Computed values

Sn3ZnO4 (space group Amm2) (-3% biaxial strain in the (001) plane) was studied in rVV10, where its theoretical band gap equals 0.62 eV. Within PET-OMat-S (machine-learned potential), CuHfSc2 (space group P4/mmm) is found to have a C44 of 50.31 GPa, a polycrystalline Poisson's ratio ν (Hill average) of 0.291, a v_L (polycrystal) of 4.333 km/s, a v_t (polycrystal) of 2.352 km/s and a Debye temperature from elastic constants of 287.0 K. Within r²SCAN+D3(BJ), NbOI3 (space group C2/m) is found to have an atomic volume of 31.3 Å^3/atom. Within PBEsol, Cs4GaI5 (space group I4) is found to have a maximum phonon frequency at Γ (simulation cell) of 108.3 cm^-1. NbWMoSi6 (space group Fmm2) was studied in PET-MAD-S 1.6 (machine-learned potential), where its Voigt–Reuss–Hill shear modulus equals 158.5 GPa, its aggregate Young's modulus Y (VRH) equals 367.8 GPa, its polycrystalline Poisson's ratio ν (Hill average) equals 0.160, its v_L (polycrystal) equals 7.324 km/s, its v_t (polycrystal) equals 4.659 km/s and its Debye temperature from elastic constants equals 637.8 K. HgAcO6I (space group P312) (+3% biaxial strain in the (10-10) plane, other dimensions held) was studied in PBEsol (remark: without LO-TO splitting), where its highest-frequency Γ mode without LO–TO splitting equals 651 cm^-1. Ca4N2ClI (space group R-3m) (-1.2% biaxial strain in the (11-20) plane) was studied in HSE06, where its theoretical band gap equals 3.29 eV. Within PBEsol, TaZnAl (space group P4/nmm) (on the lattice of TaAuAl) is found to have a phonon-limited basal-plane resistivity at 300 K of 20.77 μΩ-cm, a phonon-induced electrical resistivity in the c direction at 300 K of 46.66 μΩ-cm, an electron-phonon coupling constant λ of 0.524 and a 300 K electron mean free path of 5.113 nm. Within r2SCAN, Ga6NP5 (space group Pmm2) is found to have an enthalpy of formation of -0.44 eV per atom. Al2CuLiO4 (space group R-3m) (1 + 1 superlattice) was studied in SOGGA, where its atomic volume equals 9.8 Å^3/atom. Within PET-MAD-S 1.6 (machine-learned potential), AlNbTiN (space group P-6m2) is found to have a C44 of 134.5 GPa, a polycrystalline Poisson's ratio ν (Hill average) of 0.226, a v_L (polycrystal) of 7.247 km/s, a v_t (polycrystal) of 4.313 km/s and a Debye temperature from elastic constants of 595.7 K. TiRh2Al (space group P4/mmm) was studied in HSE06 (remark: without LO-TO splitting), where its highest-frequency Γ mode without LO–TO splitting equals 372 cm^-1. W2BaS6 (space group C2/m) was studied in HSE06 (remark: without LO-TO splitting), where its highest-frequency Γ mode without LO–TO splitting equals 436 cm^-1. NbZnF6 (space group P312) was studied in PBEsol (remark: without LO-TO splitting), where its highest-frequency Γ mode without LO–TO splitting equals 595 cm^-1. Sc2CuLiSe4 (space group I-42m) (+5.4% shear strain between [100] and [001]) was studied in PBEsol, where its static relative permittivity equals 9.8. Hf2NbSb (space group P4/mmm) was studied in r2SCAN, where its DOS within ~0.2 eV of E_F equals 0.569 states/eV per atom, its average electron speed at the Fermi level equals 4.639 10⁵ m/s, its isotropically averaged Drude plasma energy equals 4.206 eV, its intraband plasma energy for polarisation parallel to the basal plane equals 3.816 eV, its c-axis unscreened plasma energy equals 4.893 eV and its orientation-averaged ρλ product equals 14.40 10⁻¹⁶ Ω m². GaY3Se2 (space group Immm) (+2% biaxial strain in the (001) plane, other dimensions held) was studied in PBEsol, where its DOS within ~0.2 eV of E_F equals 0.242 states/eV per atom, its strain energy equals 9.879 meV per atom and its average in-plane stress (tensile positive) equals 3.204 GPa. CV2 (space group P-3m1) (+2.4% uniaxial strain along [11-20], other dimensions held) was studied in PBEsol, where its DOS within ~0.2 eV of E_F equals 0.564 states/eV per atom, its average electron speed at the Fermi level equals 2.114 10⁵ m/s, its strain energy equals 8.498 meV per atom and its uniaxial stress (+ tensile, − compressive) equals 10.40 GPa. Within SCAN+rVV10, Ge2In2STe4 (space group P-3m1) (remark: doubtful: the cell isn't fully relaxed) is found to have an atomic volume of 27.5 Å^3/atom. Within r2SCAN, Na2Mg2SbP (space group P4/nmm) (2 + 2 superlattice) is found to have a CBM effective mass of 0.46 m0. Within r²SCAN+D3(BJ), In4TeSeS2 (space group Cm) is found to have a CBM effective mass of 0.15 m0. Ag2Li2KNBr2 (space group R-3m) was studied in HSE06, where its harmonic average of the effective mass of holes over crystal directions equals 1.371 m0. ZnPb2Cd2Se5 (space group R3m) was studied in HSE06, where its theoretical band gap equals 1.20 eV. GaBNSb (space group P3m1) (+3.6% biaxial strain in the (0001) plane) was studied in LDA, where its atomic volume equals 15.5 Å^3/atom. Within vdW-DF-C09, GaLa3Sc4O12 (space group P-1) is found to have a theoretical smallest valence-to-conduction band gap at the same k-point of 3.184 eV. PdNa2C2 (space group P-3m1) (-2.4% uniaxial strain along [0001]) was studied in HSE06, where its atomic volume equals 18.0 Å^3/atom. Within AM05, PtRh2Cu (space group I4/mmm) is found to have an enthalpy of formation of 0.00 eV per atom. BiSbO4 (space group I41/a) was studied in PBEsol, where its harmonic average of the effective mass of holes over crystal directions equals 1.477 m0. Within rVV10, Ti3S4Se2 (space group P3m1) is found to have an atomic volume of 20.6 Å^3/atom. Within PBEsol, PtZr4Ge (space group I422) is found to have an enthalpy of formation of -0.75 eV per atom. Within r2SCAN, AlSrN (space group P4/nmm) is found to have a lowest optical phonon frequency at Γ (imaginary shown as negative) of 94.64 cm^-1. BeMgGe2Sb4 (space group I-4) was studied in MACE-MPA-0 (machine-learned potential), where its C44 equals 19.38 GPa, its polycrystalline Poisson's ratio ν (Hill average) equals 0.371, its v_L (polycrystal) equals 3.882 km/s, its v_t (polycrystal) equals 1.758 km/s and its Debye temperature from elastic constants equals 192.4 K.